First-principles data

| formula | symmetry | system | method | remark | ΔEf [eV] |
|---|---|---|---|---|---|
| rhombohedral Mg2In3 | R-3m | neutral In-site vacancy (next to 9 In and 3 Mg), supercell of 35 atoms, under indium-rich conditions | DFT-PBEsol | doubtful: it relaxed to a cell whose proportions differ from the given one's by over 8% | 0.6 |
| tetragonal BaBe2N2 | I4/mcm | neutral N-site vacancy, pure-element reservoirs, 30-atom supercell | DFT-PBEsol | - | 4.1 |
| trigonal In4N3As | P3m1 | neutral In-site vacancy (site 2 of 4), pure-element reservoirs, 32-atom supercell | DFT-PBEsol | doubtful | 3.2 |
| tetragonal MnFe2Rh9 | P4/mmm | neutral Fe-site vacancy, pure-element reservoirs, 48-atom supercell | DFT (r2SCAN) | not the ground state | 2.4 |
| orthorhombic GeSi2 | Fmmm | neutral Ge-site vacancy (next to 4 Si), supercell of 60 atoms, under silicon-rich conditions | PET-OMat-S (machine-learned potential) | doubtful: this method may have relaxed the cell to another structure than the given one | 3.3 |
| orthorhombic La2GeS5 | Pbam | neutral Ge-site vacancy, pure-element reservoirs, 32-atom supercell | DFT-PBEsol | - | 2.8 |
| tetragonal Ti2IrRh9 | P4/mmm | neutral Ti on the Ir site, pure-element reservoirs, 48-atom supercell | MACE-MPA-0 (machine-learned potential) | - | -2.7 |
| Na2MnSnSe4 | P-4 | neutral Na vacancy (site 1 of 2), 32-atom cell, from the pure elements | DFT (LDA) | doubtful: it includes the strain energy of another functional's geometry | 2.5 |
| triclinic In2Al2AsSb3 | P1 | neutral As on the Sb site (next to 3 Al and 1 In), pure-element reservoirs, 32-atom supercell | r2SCAN+D4 | doubtful: it includes the strain energy of another functional's geometry | -0.4 |
| cubic Pt7Ag | Fm-3m | neutral Pt on the Ag site, supercell of 32 atoms, under silver-rich conditions | rev-vdW-DF2 | doubtful: it includes the strain energy of another functional's geometry | 0.2 |
| trigonal TiPt2S2Se4 | P-3m1 | neutral Se on the S site, pure-element reservoirs, 36-atom supercell | rVV10 | - | 0.4 |
| orthorhombic Ti3InO | Cmcm | neutral O-site vacancy, pure-element reservoirs, 30-atom supercell | hybrid DFT (HSE06) | doubtful: it includes the strain energy of another functional's geometry | 5.9 |
| triclinic Cd3ZnS3Te | P1 | neutral Zn-site vacancy (next to 4 S), pure-element reservoirs, 32-atom supercell | MS0 | doubtful: it includes the strain energy of another functional's geometry | 3.6 |
| Y4AlCl5 | P-1 | neutral Cl vacancy (site 3 of 3), 30-atom cell, from the pure elements | DFT (LDA) | doubtful: it includes the strain energy of another functional's geometry | 5.0 |
| Na2Ga2O2SSe | Pm | neutral Se vacancy, 32-atom cell, from the pure elements | DFT (r2SCAN) | - | 2.7 |
| TlSe-type InGaSe2 | - | neutral In-site vacancy, pure-element reservoirs, 32-atom supercell | PET-OMat-S (machine-learned potential) | - | 0.5 |
| tetragonal SrCa3Mg4 | P4/mmm | neutral Ca on the Sr site, pure-element reservoirs, 32-atom supercell | DFT-PBEsol | - | -0.1 |
| trigonal Y2CI2 | P-3m1 | neutral Y-site vacancy, pure-element reservoirs, 45-atom supercell | r2SCAN+D3(BJ) | - | 6.8 |
| monoclinic PtPd6Au2 | C2/m | neutral Pd-site vacancy (next to 1 Au, 8 Pd and 3 Pt), pure-element reservoirs, 36-atom supercell | SevenNet-l3i5 (machine-learned potential) | - | 1.2 |
| monoclinic Sr3Zn11 | C2/m | neutral Zn-site vacancy (site 3 of 4), supercell of 28 atoms, under strontium-rich conditions | SevenNet-0 (machine-learned potential) | - | 0.3 |
| rhombohedral SrAg2Zn | R3m | neutral Ag interstitial, pure-element reservoirs, 32-atom supercell | DFT-PBEsol | - | 0.1 |
| tetragonal ZrTi3Fe4 | P4/mmm | neutral Ti on the Zr site, pure-element reservoirs, 32-atom supercell | OFR2 | doubtful: it includes the strain energy of another functional's geometry | -0.6 |
| rhombohedral V4Cr | R-3m | neutral Cr-site vacancy, supercell of 35 atoms, under vanadium-rich conditions | DFT (r2SCAN) | - | 2.7 |
| orthorhombic Ba5Bi3O | Fmmm | neutral Bi-site vacancy (site 2 of 3), pure-element reservoirs, 36-atom supercell | DFT (r2SCAN) | - | 2.1 |
| tetragonal MgNiSi | I4/mmm | neutral Ni-site vacancy, pure-element reservoirs, 30-atom supercell | BEEF-vdW | doubtful: it includes the strain energy of another functional's geometry | 1.2 |
| monoclinic Ga8TeSe3S4 | Pm | neutral Te on the Se site (site 2 of 3), pure-element reservoirs, 32-atom supercell | optPBE-vdW | doubtful: it includes the strain energy of another functional's geometry | 0.8 |
| hexagonal Ta2Mn3Ge | P63/mmc | neutral Ge-site vacancy, pure-element reservoirs, 36-atom supercell | DFT (r2SCAN) | - | 3.8 |
| rhombohedral La8SnSb3Te4 | R-3m | neutral Sb on the Te site (site 1 of 2), pure-element reservoirs, 32-atom supercell | DFT (LDA) | doubtful: it includes the strain energy of another functional's geometry | 0.7 |
| Ge3Si4 | R-3m | neutral Ge interstitial, 42-atom cell, Si-rich | TPSS | doubtful: it includes the strain energy of another functional's geometry | 3.4 |
| monoclinic AgGeAsO5 | C2/c | neutral O-site vacancy (site 2 of 3), pure-element reservoirs, 32-atom supercell | hybrid DFT (HSE06) | doubtful: it includes the strain energy of another functional's geometry | 2.0 |
| tetragonal Nb2CrMn | P4/mmm | neutral Mn-site vacancy, pure-element reservoirs, 32-atom supercell | MACE-MPA-0 (machine-learned potential) | - | 2.2 |
| Hg2Zn4SeTe5 | P3m1 | neutral Zn-on-Hg antisite (next to 3 Se and 1 Te), 48-atom cell, from the pure elements | r2SCAN+SOC | doubtful: it includes the strain energy of another functional's geometry | -0.8 |